Calculated properties

Calculations on intermetallic LaPtZn in P-6m2 with LAK yield a V/N of 23.6 A^3/atom. Calculations on potassium platinum hydride (K2PtH4) in I4/mmm with GGA-PBEsol yield a V/N of 17.6 A^3/atom. With GGA-PBEsol, we obtain for ordered HgSe0.6Te0.4 in C2/m a heat of formation of -0.10 eV atom⁻¹. With rev-vdW-DF2, we obtain for 3R-MoSSe in R3m (at 2 GPa) a V/N of 18.4 A^3/atom. Calculations on PtMn in P4/mmm (+1.6% uniaxial strain along [001]) with MVS (remark: doubtful: the run may have ended in a false, metastable or unconverged electronic or spin state) yield a DOS within ~0.4 eV of EF of 0.345 states/eV per atom and a highest spin moment of any atom of 4.110 μB. Experimentally, unstrained PtMn (tetragonal, P4/mmm) has an ordered moment of 4.3 μB (for Mn, 290 K). Calculations on silicon carbide in Imm2 (+1.6% biaxial (100) strain at constant perpendicular cell length) with PET-OMat-S (machine-learned potential) yield an energy difference ΔE with respect to the unstrained lattice of 8.813 meV atom⁻¹ and an average in-plane normal stress (+ tensile, − compressive) of 7.836 GPa. Calculations on La3YO in Pm-3m (at 2 GPa) with r2SCAN+SOC yield a DOS within ~0.2 eV of EF of 0.765 states/eV per atom. Calculations on lithium rubidium mercury telluride (LiRbHgTe) in F-43m with WC yield a theoretical energy band gap of 1.36 eV.